Simulation summary

In the lab, Fe3B (I-4) shows a density of 7.3 g/cm³ (tetragonal). r2SCAN meta-GGA gives tetragonal Fe3B (I-4) a density of 7.53 g/cm³, an energy above competing phases of 37 meV/atom, a cohesive energy of 5.19 eV/atom and a states at Fermi level of 0.50 per eV per atom.
r2SCAN meta-GGA predicts that Zr3ThO8 (P-42m) has a density of 7.13 g/cm³, an energy above competing phases of 74 meV/atom and a cohesive energy of 7.59 eV/atom.
r2SCAN meta-GGA gives SnZr8Ba9O27 (P-31m) a density of 6.28 g/cm³, an energy above competing phases of 0 meV/atom and a cohesive energy of 6.66 eV/atom.
r²SCAN+U predicts that MnZn2F6 (I4/m) has a density of 4.15 g/cm³ and an energy above competing phases of 37 meV/atom.
Experiment gives Ta2Si (I4/mcm) a density of 13.54 g/cm³ (tetragonal, X-ray density). DFT (PBEsol) gives Ta2Si (I4/mcm) a density of 13.65 g/cm³, an energy above competing phases of -2 meV/atom and a states at Fermi level of 0.51 per eV per atom.
r2SCAN meta-GGA gives Mg4CdS5 (I-4m2) a density of 2.65 g/cm³, an energy above competing phases of 27 meV/atom and a cohesive energy of 3.75 eV/atom.
DFT (PBEsol) gives K3RbO (P63/mmc) a density of 1.39 g/cm³ and a states at Fermi level of 0.25 per eV per atom.
r2SCAN meta-GGA predicts that Ga2Pt2O7 (C2/m) has a density of 8.20 g/cm³, an energy above competing phases of 18 meV/atom and a cohesive energy of 4.63 eV/atom.